- half-Heusler BiFeNb: r2SCAN+rVV10 conduction-band effective mass 0.35 m_0
- NbBiLi2O6 (Amm2, No. 38): DFT (PBE) (remark: doubtful) conduction-band effective mass 0.66 m_0
- 2H-silver gallium oxide (P6_3/mmc, No. 194): PBE+D3 conduction-band effective mass 0.30 m_0
- GaIn3O6 (R3, No. 146), ε_biax = -2.4% in the (0001) plane, all other strains zero: DFT (PBE) conduction-band effective mass 0.18 m_0